Simulation summary

* Mg1 O3 Zn2 (#44), (010) face, d_slab = 19.4 Å: DFT-r2SCAN surface energy γ 1.18 J/m^2
* ruthenium disulfide (RuS2) (#58), (100) face, d_slab = 11.3 Å: PET-OMat-S+D3(BJ) (machine-learned potential) surface energy γ 1.99 J/m^2